DFT results

Ag3CuAl4 (P4/mmm), on the lattice of Ru3CuAl4 by LDA (VWN) -> electronic density of states near the Fermi level (within about 0.2 eV) 0.312 states/eV per atom
CaMgPd$_{6}$ (P4/mmm) by SOGGA -> electronic density of states near the Fermi level (within about 0.2 eV) 0.941 states/eV per atom
Ag$_{5}$Cu$_{3}$ (P4/mmm) by DFT (r2SCAN) -> electronic density of states near the Fermi level (within about 0.2 eV) 0.266 states/eV per atom
BaZr$_{2}$As$_{2}$ (I4/mmm) by r2SCAN+SOC -> electronic density of states near the Fermi level (within about 0.2 eV) 0.701 states/eV per atom
TiNi$_{5}$ (Cmmm) by hybrid DFT (HSE06) -> electronic density of states near the Fermi level (within about 0.2 eV) 0.459 states/eV per atom
Mo$_{3}$S$_{3}$Se$_{2}$Te (P3m1) by optB88-vdW -> electronic density of states near the Fermi level (within about 0.2 eV) 0.424 states/eV per atom
TlNiF$_{6}$ (R$\bar{3}$) by r2SCAN+rVV10 -> electronic density of states near the Fermi level (within about 0.2 eV) 0.395 states/eV per atom, spin polarization ratio near the Fermi energy 100 %, largest atomic spin magnetic moment 0.939 Bohr magnetons
Gd$_{3}$As$_{2}$Bi (P$\bar{3}$m1) by LDA+U -> electronic density of states near the Fermi level (within about 0.2 eV) 0.242 states/eV per atom, spin polarization ratio near the Fermi energy 7.96 %, largest atomic spin magnetic moment 6.901 Bohr magnetons
ZnAsTe (Pmn21), on the lattice of CoAsTe by SG4 -> electronic density of states near the Fermi level (within about 0.2 eV) 0.383 states/eV per atom
TiVP (P-62m) by PBEsol+SOC -> electronic density of states near the Fermi level (within about 0.2 eV) 1.246 states/eV per atom
SrMg2Sn2 (I4/mmm), +2.4% uniaxial strain along [110] by vdW-DF-cx -> electronic density of states near the Fermi level (within about 0.2 eV) 0.366 states/eV per atom, E$_{strained}$ − E$_{unstrained}$ 2.194 meV atom⁻¹, uniaxial stress (tension positive) 1.024 GPa
Zr$_{4}$MoPd (P4/mmm) by DFT (LDA) -> electronic density of states near the Fermi level (within about 0.2 eV) 1.224 states/eV per atom
CaCu$_{2}$Sn$_{2}$ (C2/m), -1.5% uniaxial strain along [001], other dimensions held by r2SCAN+D3(BJ) -> electronic density of states near the Fermi level (within about 0.2 eV) 0.351 states/eV per atom, E$_{strained}$ − E$_{unstrained}$ 2.093 meV atom⁻¹, uniaxial stress (tension positive) -2.176 GPa
SbRh$_{3}$ (Pm$\bar{3}$m), +2.4% biaxial strain in the (001) plane by HISS -> electronic density of states near the Fermi level (within about 0.2 eV) 0.213 states/eV per atom, average Fermi velocity 5.027 10⁵ m/s, E$_{strained}$ − E$_{unstrained}$ 20.28 meV atom⁻¹, average in-plane stress (σ$_{xx}$ + σ$_{yy}$)/2 (tensile > 0) 8.825 GPa
Ag$_{2}$Sb (Fm$\bar{3}$m) by LAK -> electronic density of states near the Fermi level (within about 0.2 eV) 0.441 states/eV per atom, average Fermi velocity 8.071 10⁵ m/s
Ga$_{4}$AlAs$_{2}$Bi$_{3}$ (Imm2) by DFT (r2SCAN) -> electronic density of states near the Fermi level (within about 0.2 eV) 0.021 states/eV per atom
TiFeCoSi (F-43m), +1.5% biaxial strain in the (001) plane, other dimensions held by MS-B86bl -> electronic density of states near the Fermi level (within about 0.2 eV) 0.436 states/eV per atom, average Fermi velocity 2.573 10⁵ m/s, spin polarization ratio near the Fermi energy 99.98 %, largest atomic spin magnetic moment 0.705 Bohr magnetons, E$_{strained}$ − E$_{unstrained}$ 6.913 meV atom⁻¹, average in-plane stress (σ$_{xx}$ + σ$_{yy}$)/2 (tensile > 0) 6.687 GPa
TiNbCN (Pmma) by AM05 -> electronic density of states near the Fermi level (within about 0.2 eV) 0.344 states/eV per atom
ZrRhCo$_{4}$ (F$\bar{4}$3m) by DFT (LDA) -> electronic density of states near the Fermi level (within about 0.2 eV) 1.416 states/eV per atom, spin polarization ratio near the Fermi energy -65.03 %, largest atomic spin magnetic moment 1.424 Bohr magnetons
Hf$_{2}$BiN (P6$_{3}$/mmc) by DFT (PBEsol) -> electronic density of states near the Fermi level (within about 0.2 eV) 0.485 states/eV per atom, shear modulus (VRH average) 51.60 GPa, Young's modulus (Voigt–Reuss–Hill average) 138.8 GPa, elastic constant C$_{11}$ 195.8 GPa, elastic constant C$_{12}$ 144.3 GPa, elastic constant C$_{13}$ 107.5 GPa
YScCu$_{2}$Ga$_{2}$ (P$\bar{3}$m1) by vdW-DF-cx -> electronic density of states near the Fermi level (within about 0.2 eV) 0.513 states/eV per atom
rock-salt HfN (Fm-3m), +2.4% uniaxial strain along [111] by PBEsol+SOC -> electronic density of states near the Fermi level (within about 0.2 eV) 0.296 states/eV per atom, average Fermi velocity 10.74 10⁵ m/s, E$_{strained}$ − E$_{unstrained}$ 6.562 meV atom⁻¹, uniaxial stress (tension positive) 7.556 GPa
AgPbBi (C2/m) by DFT (r2SCAN) (remark: doubtful: the cells may differ in a second way, such as a distortion that only some of them made, so their differences needn't come from the stated change) -> electronic density of states near the Fermi level (within about 0.2 eV) 0.289 states/eV per atom
Ta$_{3}$CuZn$_{2}$ (P4/mmm) by r2SCAN-L -> electronic density of states near the Fermi level (within about 0.2 eV) 0.535 states/eV per atom
CuGeAsSe (R3m) by DFT (PBEsol) -> electronic density of states near the Fermi level (within about 0.2 eV) 0.165 states/eV per atom, average Fermi velocity 4.401 10⁵ m/s, shear modulus (VRH average) 28.12 GPa, Young's modulus (Voigt–Reuss–Hill average) 74.66 GPa, elastic constant C$_{11}$ 109.5 GPa, elastic constant C$_{12}$ 61.48 GPa
ReFe$_{2}$Ni (P4/mmm), at 2.5 GPa by DFT (r2SCAN) (remark: doubtful: two programs disagree under PBEsol) -> electronic density of states near the Fermi level (within about 0.2 eV) 1.188 states/eV per atom
BaLaIr2Ge6 (Amm2) by r2SCAN+SOC -> electronic density of states near the Fermi level (within about 0.2 eV) 0.302 states/eV per atom
NbCo3Al2 (P4/mmm), at 20 GPa by DFT (PBEsol) -> electronic density of states near the Fermi level (within about 0.2 eV) 0.463 states/eV per atom
W2IrNi (Pmm2), -3% uniaxial strain along [100] by DFT (PBEsol) -> electronic density of states near the Fermi level (within about 0.2 eV) 0.652 states/eV per atom, average Fermi velocity 4.260 10⁵ m/s, E$_{strained}$ − E$_{unstrained}$ 20.81 meV atom⁻¹, uniaxial stress (tension positive) -16.57 GPa
ZrPtSe2Te2 (P3m1) by r2SCAN+rVV10 -> electronic density of states near the Fermi level (within about 0.2 eV) 0.171 states/eV per atom
ordered PtSe$_{1.5}$Te$_{0.5}$ (P3m1), +1% uniaxial strain along [1-100] by r2SCAN+rVV10 -> electronic density of states near the Fermi level (within about 0.2 eV) 0.266 states/eV per atom
YAu$_{2}$Ge$_{2}$ (I4/mmm), at 9 GPa by DFT (PBEsol) -> electronic density of states near the Fermi level (within about 0.2 eV) 0.222 states/eV per atom